At the DFT (LDA) level, a (010)-oriented InGa₂Al₂As₅ surface [Imm2, #44] (t_film = 4.0 Å) shows a calculated smallest direct gap of 1.370 eV.
At the LAK level, a (112̄0)-oriented Al₂AsBi surface [P3m1, #156] (t_film = 12.8 Å) shows a calculated smallest direct gap of 1.104 eV.
At the DFT (LDA) level, neutral interstitial hydrogen in GeSi₁₁ [Pmm2, #25] (24-site supercell) shows a calculated widest gap near the Fermi level of 0.300 eV and a calculated gap between filled and empty levels of 0.000 eV.
At the DFT-PBE level, NbWSi4 [C2/m] shows a density of states within about 0.4 eV of the Fermi level of 0.269 states/eV per atom.
At the DFT-PBE level, a (110)-oriented TiNbRu₂ surface [P4/mmm, #123] (t_film = 4.4 Å) shows a work function of 4.29 eV.
According to DFT-PBEsol, SnSb₂S₂Te₂ [R3̄m, #166] (remark: doubtful: the average over energy may be far from the value at the Fermi level itself, and can even change the other way) has a density of states within about 0.4 eV of the Fermi level of 0.331 states/eV per atom.
At the PBE+D3(BJ) level, Ga₃AlIn₂N₆ [P31m, #157] shows an energy of mixing from GaAlN2 and GaInN2 in the P3m1 structure of -17.41 meV/atom.
At the DFT-HSE06 level, a neutral gallium vacancy defect in a sheet of GaSe (36-site supercell) (remark: doubtful) shows a net spin moment of the cell of 1 μB.